tetragonal LaCuOSe (102)/orthorhombic ScAlN2 (110) [wurtzite (10-10)]
functional: r2SCAN+rVV10
interface separation energy: 1.37 J/m2
minimum atom–atom distance between film and substrate: 1.80 Å
dipole-induced potential shift at the interface: 0.25 eV

R-3m Bi(0001) on P63/mmc BaAgP(0001)
functional: r2SCAN+rVV10
remark: this method failed a lab check: work of separation
interface separation energy: 0.60 J/m2

MoSi2 (101) (molybdenum disilicide type)–Ag (001) interface
functional: r2SCAN+rVV10
work of interfacial separation per unit area: 2.40 J/m2
W_ad (capped at 2γ_metal): 2.40 J/m2
wetting angle θ: 31 °
interface spacing: 1.93 Å

monoclinic ScAl3N4 (010) [wurtzite (11-20)]/trigonal MgBr2 (0001)
functional: r2SCAN+rVV10
interface separation energy: 0.27 J/m2
minimum atom–atom distance between film and substrate: 2.97 Å
dipole-induced potential shift at the interface: 0.25 eV

hexagonal PtSn (10-11)/orthorhombic Ag3PSe4 (010)
functional: r2SCAN+rVV10
remark: this method failed a lab check: work of separation
interface separation energy: 1.22 J/m2

I41/amd YSi2(103) on P6/mmm LaCu2(0001)
functional: r2SCAN+rVV10
interface separation energy: 2.55 J/m2
minimum atom–atom distance between film and substrate: 2.26 Å
Φ(YSi2) − Φ(LaCu2): -0.05 eV

cubic RuAl (110)/tetragonal Fe2B (101)
functional: r2SCAN+rVV10
interface separation energy: 4.42 J/m2
minimum atom–atom distance between film and substrate: 2.13 Å
Φ(RuAl) − Φ(Fe2B): 0.63 eV

P63/mmc WSe2(0001) on I41/a BaAu2O4(110)
functional: r2SCAN+rVV10
interface separation energy: 0.48 J/m2
minimum atom–atom distance between film and substrate: 2.60 Å
dipole-induced potential shift at the interface: -1.25 eV